First-principles data

orthorhombic titanium orthosilicate (TiSiO₄) in Cmmm, +0.8% biaxial strain parallel to (010); rigid-ion Morse (force field); volume: 9.5 Å³ per atom
orthorhombic ZnGeCSe in I2₁2₁2₁, P = 5 GPa; DFT-PBEsol; lattice constant a: 4.828 Å; lattice constant b: 5.034 Å; lattice constant c: 10.44 Å; density: 5.995 g/cm³; mean distance to the nearest neighbour: 2.068 Å; shortest distance from Ge to its first shell of neighbours: 1.927 Å
monoclinic ordered W₀.₂₅Mo₀.₇₅O₃ in Pm; r2SCAN+rVV10; formation energy: -2.12 eV per atom
hexagonal ordered AlSe₀.₅S₀.₅ in P6̄m2, in the unit cell of Ga₂SeS; HSE06@PBE; calculated smallest direct gap: 2.928 eV
GdMn4In8 in I4/mmm; PBE+U; formation energy: 0.03 eV per atom
cubic perovskite barium titanate; DFT-PBE; formation energy: -3.08 eV per atom [experiment: BaTiO3 (P4mm): formation enthalpy = -1659.8 kJ/mol (298 K)]
VPt2Te6, sheet; DFT-PBE; formation energy: -0.30 eV per atom
rhombohedral ordered AlAs₀.₅Sb₀.₅ in R3m; PBE+D3(BJ); bulk modulus: 61 GPa
orthorhombic tridymite (silica) in C222₁; HSE06@PBE; calculated band gap: 7.34 eV [experiment: SiO2 (amorphous): band gap = 8.8 eV (photoconductivity threshold taken as the gap)]
hexagonal RbAu₅ in P6/mmm, in the unit cell of KAu₅; DFT-r2SCAN; mean distance to the nearest neighbour: 2.883 Å; mean distance from the Rb site to its 18 nearest neighbours: 3.537 Å
monoclinic Fe₆Co in C2/m, ε_[001] = -0.5%, uniaxial; PET-OMat-S (machine-learned potential); volume: 11.4 Å³ per atom
tetragonal LaScAl₂O₆ in I4̄2m; DFT-PBEsol; volume: 10.1 Å³ per atom
AlB3N4 in Pmm2, at 1 GPa; SevenNet-l3i5+D3(BJ) (machine-learned potential) (remark: doubtful: it relaxed to a cell whose proportions differ from the given one's by over 8%); volume: 11.0 Å³ per atom
orthorhombic ordered Ba₀.₅Sr₀.₅ZrO₃ in Pmm2, P = 3 GPa; DFT-PBEsol; volume: 14.1 Å³ per atom
rhombohedral ordered In₀.₂Ga₀.₄Al₀.₄N in R3m; DFT-r2SCAN; calculated smallest direct gap: 1.361 eV
fluorite-type AuIn₂; r2SCAN+D4; elastic constant C44: 27.12 GPa